Simulation summary

RbKO2 (space group Aem2), 1 + 1 superlattice by PBE0 -> strong-absorption onset (α = 10 μm⁻¹) 5.400 eV, reflectance at 589 nm 4.942 %, RI at 589 nm 1.572, 589 nm extinction coefficient 0.000, RI at 193 nm 1.536, 193 nm extinction coefficient 0.085
monoclinic ordered Cd$_{0.5}$Hg$_{0.5}$O (space group P2$_{1}$/c), 2 + 2 superlattice by mBEEF -> strong-absorption onset (α = 10 μm⁻¹) 2.218 eV, reflectance at 589 nm 21.29 %, RI at 589 nm 2.626, 589 nm extinction coefficient 0.444, RI at 193 nm 1.749, 193 nm extinction coefficient 1.164
monoclinic CaBi$_{2}$O$_{4}$ (space group C2/m) by WC -> strong-absorption onset (α = 10 μm⁻¹) 3.377 eV, reflectance at 589 nm 19.27 %, RI at 589 nm 2.565, 589 nm extinction coefficient 0.005, RI at 193 nm 2.281, 193 nm extinction coefficient 1.631
post-perovskite MgGeO$_{3}$ (space group Cmcm) by HSE06 -> strong-absorption onset (α = 10 μm⁻¹) 6.093 eV, reflectance at 589 nm 8.829 %, RI at 589 nm 1.845, 589 nm extinction coefficient 0.000, RI at 193 nm 2.091, 193 nm extinction coefficient 0.207; vs experimental value: MgGeO3 (phase not stated): refractive index = 1.741 (at 589 nm, least principal value)
tetragonal BaMg$_{2}$Sb$_{2}$ (space group I4/mmm) by LDA -> strong-absorption onset (α = 10 μm⁻¹) 1.471 eV, reflectance at 589 nm 43.07 %, RI at 589 nm 4.270, 589 nm extinction coefficient 1.492, RI at 193 nm 0.721, 193 nm extinction coefficient 2.036
HfZrSn2S8 (space group P2/m), 1 + 1 superlattice by BEEF-vdW -> strong-absorption onset (α = 10 μm⁻¹) 1.731 eV, reflectance at 589 nm 32.89 %, RI at 589 nm 3.358, 589 nm extinction coefficient 1.011, RI at 193 nm 2.410, 193 nm extinction coefficient 2.303
trigonal SrPbH$_{2}$O$_{2}$ClBr (space group P3m1), 1 + 1 superlattice by PBEsol -> strong-absorption onset (α = 10 μm⁻¹) 4.012 eV, reflectance at 589 nm 12.97 %, RI at 589 nm 2.125, 589 nm extinction coefficient 0.000, RI at 193 nm 2.391, 193 nm extinction coefficient 1.104
YScC3N6 (space group P21/m), 2 + 2 superlattice by PBEsol -> strong-absorption onset (α = 10 μm⁻¹) 3.223 eV, reflectance at 589 nm 20.63 %, RI at 589 nm 2.664, 589 nm extinction coefficient 0.000, RI at 193 nm 1.816, 193 nm extinction coefficient 1.282
KTaO3 (space group Pm-3m) by r²SCAN (remark: doubtful: two programs disagree under PBEsol) -> strong-absorption onset (α = 10 μm⁻¹) 3.417 eV, RI at 193 nm 2.033, 193 nm extinction coefficient 1.614; vs experimental value: refractive index = 2.24 (cubic perovskite, at 633 nm, 298 K)
monoclinic ordered Cs$_{0.5}$Rb$_{0.5}$CN (space group Pc), 2 + 2 superlattice by PBEsol -> strong-absorption onset (α = 10 μm⁻¹) 5.651 eV, reflectance at 589 nm 6.991 %, RI at 589 nm 1.719, 589 nm extinction coefficient 0.000, RI at 193 nm 2.204, 193 nm extinction coefficient 0.336
tetragonal TiGeO$_{4}$ (space group I4$_{1}$/a) by r²SCAN -> strong-absorption onset (α = 10 μm⁻¹) 3.177 eV, reflectance at 589 nm 19.53 %, RI at 589 nm 2.583, 589 nm extinction coefficient 0.000, RI at 193 nm 2.261, 193 nm extinction coefficient 1.541
monoclinic Cd$_{2}$C$_{3}$ (space group C2/m) by M11-L -> strong-absorption onset (α = 10 μm⁻¹) 2.639 eV, reflectance at 589 nm 24.07 %, RI at 589 nm 2.918, 589 nm extinction coefficient 0.144, RI at 193 nm 1.893, 193 nm extinction coefficient 1.164